Calculated properties

r2SCAN run on SiGe (space group F-43m) doped with 7.3×10²⁰ cm⁻³ B occupying 3.12% of the Si sublattice, ordered alloy, neutral dopants in a periodic supercell, undoped r2SCAN lattice parameters, -43m site symmetry (remark: not checked against measurements) finished: mean nearest-neighbor distance of B = 2.152 Å, displacement of B from the lattice site = 0.00 Å, mean nearest-neighbor distance of the replaced atom in the undoped host = 2.402 Å
r2SCAN run on 0.463 at.% B-substituted Ge (Fd-3m, impurity density 2.0×10²⁰ cm⁻³), periodic impurity array (q = 0), undoped r2SCAN latt. params., site sym. -43m (remark: not checked against measurements) finished: mean nearest-neighbor distance of B = 2.154 Å, displacement of B from the lattice site = 0.00 Å, mean nearest-neighbor distance of the replaced atom in the undoped host = 2.458 Å
r2SCAN run on SiGe (space group F-43m) doped with 3.7×10²⁰ cm⁻³ B occupying 1.56% of the Ge sublattice, ordered alloy, neutral dopants in a periodic supercell, undoped r2SCAN lattice parameters, -43m site symmetry (remark: not checked against measurements) finished: mean nearest-neighbor distance of B = 2.096 Å, displacement of B from the lattice site = 0.00 Å, mean nearest-neighbor distance of the replaced atom in the undoped host = 2.402 Å
r2SCAN run on 3C polytype of SiC (F-43m) with boron substituting for 6.25% of the silicon at a dopant density of 3.0×10²¹ cm⁻³, periodic impurity array (q = 0), undoped r2SCAN latt. params., site sym. -43m (remark: not checked against measurements) finished: mean nearest-neighbor distance of B = 1.770 Å, displacement of B from the lattice site = 0.00 Å, mean nearest-neighbor distance of the replaced atom in the undoped host = 1.887 Å
r2SCAN run on 3C-SiC (space group F-43m) with 0.926% of the Si atoms replaced by B (4.5×10²⁰ cm⁻³), periodic impurity array (q = 0), undoped r2SCAN latt. params., site sym. -43m (remark: not checked against measurements) finished: mean nearest-neighbor distance of B = 1.767 Å, displacement of B from the lattice site = 0.00 Å, mean nearest-neighbor distance of the replaced atom in the undoped host = 1.887 Å
r2SCAN run on 3C polytype of SiC (F-43m) with boron substituting for 3.12% of the carbon at a dopant density of 1.5×10²¹ cm⁻³, periodic impurity array (q = 0), undoped r2SCAN latt. params., site sym. -43m (remark: not checked against measurements) finished: mean nearest-neighbor distance of B = 1.927 Å, displacement of B from the lattice site = 0.00 Å, mean nearest-neighbor distance of the replaced atom in the undoped host = 1.887 Å
r2SCAN run on 1.56 at.% B-substituted Si (Fd-3m, impurity density 7.7×10²⁰ cm⁻³), periodic impurity array (q = 0), undoped r2SCAN latt. params., site sym. -43m (remark: not checked against measurements) finished: mean nearest-neighbor distance of B = 2.093 Å, displacement of B from the lattice site = 0.00 Å, mean nearest-neighbor distance of the replaced atom in the undoped host = 2.357 Å